Calculated properties

Crystal & System & Theory & Remark & Theoretical band gap (counting any defect levels) [eV] \\
\hline
graphitic-like hexagonal AlN (planarity enforced) with all-In cation columns along c making up 16.7% of the cation sites & no applied stress or strain, modeled with an Al₄₀In₈N₄₈ cell & r2SCAN+rVV10 & the same calculation in HSE06 missed its lab check & 2.58 \\